Simulation summary

Compound & Symmetry & Functional & Theoretical E_g [eV] \\
\hline
monoclinic Cu2MgSiTeSe3 & Cm & HSE06 hybrid DFT & 1.81 \\
triclinic Ca10AlTi8TaSi10O50 & P-1 & HSE06 hybrid DFT & 4.54 \\
trigonal ZrMo2O8 & P-3m1 & G0W0 with spin-orbit coupling & 5.26 \\
monoclinic K3AlTe3 & P2_1/c & DD-r2SCANH with spin-orbit coupling & 3.81 \\